Task: estimate the r2SCAN+rVV10 result for wurtzite AlN with Hf on 6.25% of the cation sites and compensating vacancies on 2.08% of the cation sites ((0001) film at -3% biaxial strain, one quasi-random Al44Hf3N48 cell, uniform polarization reversal through the layered hexagonal structure).
Answer: volume per cation site at the transition state 18.86 Å^3, lattice parameter ratio c/a of the transition-state structure 1.543 and computed bandgap (at the transition state) 3.3 eV

Task: estimate the r2SCAN+rVV10 result for polar orthorhombic (Pca21) Hf0.5Zr0.5O2 with Al on 3.12% of the cation sites, Sc on 3.12% of the cation sites and compensating vacancies on 1.56% of the O sites (stress-free, one quasi-random Hf15Zr15AlScO63 cell, uniform polarization reversal through the tetragonal structure).
Answer: volume per cation site at the transition state 33.39 Å^3 and computed bandgap (at the transition state) 4.5 eV

Task: estimate the r2SCAN+rVV10 result for Be/Hf co-substituted wurtzite AlN with cation-site fractions of 25% Be and 25% Hf (stress-free, one quasi-random Al24Be12Hf12N48 cell, lowest unconstrained path found for polarization reversal in 48 formula units).
Answer: volume per cation site at the transition state 21.73 Å^3, lattice parameter ratio c/a of the transition-state structure 1.498 and computed bandgap (at the transition state) 2.4 eV

Task: estimate the r2SCAN+rVV10 result for w-GaN:Gd with Gd at 33.3% of cation sites ((0001) film at +2% biaxial strain, one quasi-random Ga32Gd16N48 cell, uniform polarization reversal through the layered hexagonal structure) (remark: 4f levels left out).
Answer: volume per cation site at the transition state 26.59 Å^3, lattice parameter ratio c/a of the transition-state structure 1.467 and computed bandgap (at the transition state) 1.5 eV